optB88-vdW predicts that anti-B-sesquioxide-type magnesium nitride (C2/m) (remark: doubtful: it includes the strain energy of another functional's geometry) has a ΔHf of -0.8 eV atom⁻¹. In the lab, Mg3N2 (Ia-3) shows a formation enthalpy of -460.7 kJ/mol (298 K).
PET-OMAD-S+D3(BJ) (machine-learned potential) predicts that Al2InYN4 (I-4) ((001) in-plane biaxial strain of +4.5%) has a volume of 13 Å^3/atom.